Calculated properties

crystal & symmetry & functional & result \\
\hline
Ca3InO4 & Pm-3m & r2SCAN & density 4.41 g/cm³; energy above competing phases 136 meV/atom; cohesive energy 5.17 eV/atom; states at Fermi level 0.11 per eV per atom \\
Mg4HgCd3Zn4As8 & C2/c & r2SCAN & density 5.36 g/cm³; energy above competing phases 39 meV/atom; cohesive energy 2.33 eV/atom \\
rhombohedral MgTa$_{2}$B$_{6}$ & R-3m, No. 166 & r2SCAN & density 9.19 g/cm³; energy above competing phases -76 meV/atom; cohesive energy 6.72 eV/atom; states at Fermi level 0.08 per eV per atom \\
TaIr2 & I41/amd & r2SCAN & density 20.59 g/cm³; energy above competing phases -5 meV/atom; cohesive energy 8.09 eV/atom; states at Fermi level 0.38 per eV per atom \\
orthorhombic ScGaO$_{3}$ & Pna2$_{1}$, No. 33 & r2SCAN & density 4.78 g/cm³; energy above competing phases 36 meV/atom; cohesive energy 6.01 eV/atom \\
monoclinic TiNbO$_{4}$ & Pc, No. 7 & r²SCAN+U & density 5.01 g/cm³; energy above competing phases -13 meV/atom \\
monoclinic GaAl$_{2}$P$_{3}$ & Cc, No. 9 & r2SCAN & density 2.93 g/cm³; energy above competing phases 3 meV/atom; cohesive energy 4.03 eV/atom \\
trigonal Al$_{4}$Si$_{3}$N$_{8}$ & P3m1, No. 156 & r2SCAN & density 3.23 g/cm³; energy above competing phases 243 meV/atom; cohesive energy 5.67 eV/atom \\